Calculated properties

When the zirconium sulfide Zr2S (P6_3/mmc, hexagonal) is calculated with PBEsol (remark: without LO-TO splitting), the highest-frequency Γ mode without LO–TO splitting is 330 1/cm.
We ran PET-MAD-S 1.6 (machine-learned potential) on TaVWRu (P4mm) (-1.5% uniaxial strain along [110]) (remark: without LO-TO splitting) and found that its highest-frequency Γ mode without LO–TO splitting is 283 1/cm.
When the mercury oxide HgO (R3m, rhombohedral) is calculated with PBEsol (remark: without LO-TO splitting), the highest-frequency Γ mode without LO–TO splitting is 297 1/cm.
We ran HSE06 on intermetallic TiMoAl4 (Amm2, orthorhombic) and found that its calculated band gap is 0.00 eV.
When Mg3SSeTe (Imm2) is calculated with PBEsol+U, the calculated smallest direct gap is 1.959 eV.
When ZrSnICl5 (P1, triclinic) is calculated with PBEsol, the E_f is -1.45 eV/atom.
When NbAg3SeTe3 (R3m, rhombohedral) is calculated with r2SCAN, the static dielectric constant is 7.0.
When MgCaH2N2 (Pnnm, orthorhombic) is calculated with SOGGA, the electron effective mass m* is 0.27 m0.
When intermetallic HfMnCoRh (F-43m, cubic) is calculated with PET-OMat-S (machine-learned potential), the wavenumber of the lowest-lying optical phonon at the Brillouin zone centre (negative if imaginary) is 164.4 1/cm.
When cubic perovskite MoBaO3 (Pm-3m, cubic) is calculated with TPSS, the calculated band gap is 0.00 eV.
We ran r²SCAN+D3(BJ) on Ga4InAsP4 (R3m, rhombohedral) (remark: doubtful: it includes the strain energy of another functional's geometry) and found that its E_f is -0.44 eV/atom.
When intermetallic Pt8Ni2ZnHg (I4/mmm, tetragonal) is calculated with PBEsol, the mean density of states in a window of roughly ±0.4 eV centred on EF is 1.005 states/eV per atom, the spin polarisation near the Fermi level is -19.65 % and the maximum site-projected spin moment is 0.789 μB.
When the magnesium cobalt antimonide MgCoSb (F-43m, cubic) is calculated with HSE06, the volume per atom is 17.8 Å^3/atom.
When the lead cadmium tin telluride Pb2CdSnTe4 (R3m, rhombohedral) is calculated with r2SCAN, the E_f is -0.41 eV/atom.
We ran r2SCAN on Ga4NP2Sb (P-4m2, tetragonal) and found that its wavenumber of the lowest-lying optical phonon at the Brillouin zone centre (negative if imaginary) is 57.60 1/cm.
When In2ZnGeN4 (I-42m, tetragonal) is calculated with SOGGA (remark: without LO-TO splitting), the highest-frequency Γ mode without LO–TO splitting is 685 1/cm.
When the titanium zirconium tungsten nitride TiZrWN3 (P-6, hexagonal) is calculated with r2SCAN, the mean density of states in a window of roughly ±0.2 eV centred on EF is 0.510 states/eV per atom, the intraband plasma frequency ωp (isotropic average) is 3.304 eV, the intraband plasma frequency ωp (E ∥ ab) is 3.480 eV, the Drude ħω_p (c-axis component) is 2.920 eV, the ρ0λ averaged over transport directions is 15.25 10⁻¹⁶ Ω m² and the basal-plane ρλ is 14.09 10⁻¹⁶ Ω m².
We ran HSE06 on CoZnSi (P21/m) (on the lattice of CoAlSi) and found that its mean density of states in a window of roughly ±0.2 eV centred on EF is 0.292 states/eV per atom.
When the mercury indium aluminum telluride HgInAlTe4 (I-4, tetragonal) is calculated with PET-MAD-S 1.6 (machine-learned potential), the elastic constant C44 is 23.26 GPa, the VRH Poisson's ratio is 0.268, the speed of sound (longitudinal, polycrystalline) is 2.830 km/s, the isotropic aggregate VS is 1.593 km/s and the θD from elastic constants is 161.5 K.
When intermetallic HfAgZn (P4/nmm, tetragonal) is calculated with PBEsol, the wavenumber of the lowest-lying optical phonon at the Brillouin zone centre (negative if imaginary) is 73.71 1/cm, the phonon-limited basal-plane resistivity at 300 K is 23.48 μΩ cm, the 300 K lattice-scattering resistivity along c is 24.31 μΩ cm, the total EPC strength λ is 0.419 and the electron mean free path λ (300 K) is 6.049 nm.
We ran PBEsol on the barium titanium fluoride BaTiF6 (R-3m, rhombohedral) (+2.4% [11-20] uniaxial strain, lateral dimensions fixed) (remark: without LO-TO splitting) and found that its highest-frequency Γ mode without LO–TO splitting is 598 1/cm.
When intermetallic Pt4Ni6LiAu (I4/mmm, tetragonal) (keeping the Pt4Pd6LiAu lattice) is calculated with PBEsol, the average nearest-neighbor distance ⟨dNN⟩ is 2.677 Å and the average distance from the Ni site to its 12 nearest neighbors is 2.750 Å.
When Mo6GeSi (Pm-3, cubic) is calculated with r2SCAN, the total EPC strength λ is 0.447 and the electron mean free path λ (300 K) is 6.974 nm.
When intermetallic Sc3Hf2AlRh6 (Immm, orthorhombic) ((010)-plane biaxial strain: -2.4%) is calculated with AM05, the mean density of states in a window of roughly ±0.4 eV centred on EF is 0.578 states/eV per atom.